Computed values

Compound, Symmetry, Case, Method, Largest shift of a host atom [Å]
AuGaTe₂, P3m1, "Gaᵢ⁰, calculated in a cell of 36 atoms", DFT (LDA), 0.203
Al₅BN₄P₂, P3m1, "Bᵢ⁰, calculated in a cell of 36 atoms", DFT (LDA), 0.123
AlP, Imm2, "Oᵢ⁰, 32-atom supercell at -1% (110) epitaxial strain", DFT-PBEsol, 0.455
WVS₂Se₂, P3m1, "Oᵢ⁰, calculated in a cell of 24 atoms", PBE+D3(BJ), 0.461